HSE06-D3(BJ)//r2SCAN+rVV10 gives the etch step (*Si)2(*SiH)Si(OH) + H2O(g) + H2O(g) → (*Si)(*SiH)Si(OH)2 + *SiH + H2O(g) (H2O breaking the Si-Si back bond, with a second H2O as the proton's relay) on silicon (100)-(2×1) whose dimers each hold one OH and one hydrogen, with all OH on the same side of the row (A = 1.18 nm² per surface cell) (remark: r2SCAN+rVV10 missed its lab check on barriers; a higher saddle may lie on the way) an activation barrier (from the adsorbed state) of 1.89 eV, a transition-state energy (relative to the separated reactants) of 0.59 eV and a reverse barrier (from the adsorbed products) of 1.36 eV.

rev-vdW-DF2//r2SCAN+rVV10 gives the reaction Cl* + H* → HCl(g) (recombinative desorption) at an adatom and the nearest rest atom (Si-Cl and Ge-H) on otherwise clean Si(111)-2×2 with adatoms (1.54 nm² cell) (remark: r2SCAN+rVV10 missed its lab check on barriers) an activation barrier of 1.68 eV, a reverse barrier (from the adsorbed products) of 0.07 eV and an overall barrier (largest rise from any state to a later one, desorption included) of 1.92 eV.

HSE06-D3(BJ)//r2SCAN+rVV10 gives the reaction O-Hf(NEtMe)3* + iPrOH → O-Hf(NEtMe)2(OiPr)* + HNEtMe (co-reactant's ligand exchange; following O-H* + Hf(NEtMe)4 → O-Hf(NEtMe)3* + HNEtMe; the grafted Hf is bonded to one O and one OH of the surface) on hydroxylated α-cristobalite SiO2(101) with 4.9 single silanols per nm² (lateral cell area of 1.63 nm²) (remark: r2SCAN+rVV10 missed its lab check on barriers; the saddle covers only part of the step) an activation barrier (from the adsorbed state) of 0.39 eV, a transition-state energy (relative to the separated reactants) of -0.61 eV, a reverse barrier (from the adsorbed products) of 0.42 eV and an overall barrier (largest rise from any state to a later one, desorption included) of 0.53 eV.

rev-vdW-DF2//r2SCAN+rVV10 predicts that the reaction N-H* + WOCl4 → N-WCl4(OH)* on amorphous Si3N4 surface with 4.3 NH2 nm⁻² and 4.3 NH nm⁻² (slab cell with a surface area of 1.16 nm²) (remark: r2SCAN+rVV10 missed its lab check on barriers; includes a surface proton's move; its edge-sharing tetrahedra may be unusually reactive; one patch of a glass that a learned potential made; other bonds change too; the slab has a lower form) has an activation barrier (from the adsorbed state) of 1.30 eV.